| crystal | symmetry | system | method | remark | result |
|---|---|---|---|---|---|
| CuAsN2(110) | I-42d | t_film = 8.0 Å | SCAN | doubtful: it includes the strain energy of another functional's geometry | surface energy σ 0.94 J/m² |
| ZrMoS3Te | P3m1 | hafnium at the zirconium position (HfZr), 1 out of 4 | DFT (PBE) | doubtful: it includes the strain energy of another functional's geometry | substitution energy E_sub 0.12 eV |
| TaWGe4(100) | Cmmm | t_film = 4.7 Å | MACE-MPA-0 (machine-learned potential) | - | surface energy σ 1.22 J/m² |
| NaS | P31m | neutral hydrogen interstitial defect (H_i), 36-site supercell, μ_S at the S-rich limit | vdW-DF-cx | doubtful: it includes the strain energy of another functional's geometry | ΔE_f 0.46 eV |
| ordered Ga0.5Al0.5N(110) | P4/mmm | t_film = 6.2 Å | DFT (PBEsol) | - | theoretical energy gap 0.44 eV |
| CoCu | P-6m2 | - | EAM (force field) | - | mean atomic volume 11.5 Å3/atom |
| ordered In0.5Ga0.5Se | - | freestanding sheet, in-plane strain ε_xx = ε_yy = +2% | PBE+D3 | doubtful | conduction band minimum below the vacuum level 4.53 eV |
| SnSi5 | P3m1 | gallium at the silicon position (GaSi) (site 1 of 5), 1 out of 20 | AM05 | - | theoretical energy gap between occupied and unoccupied states 0.000 eV |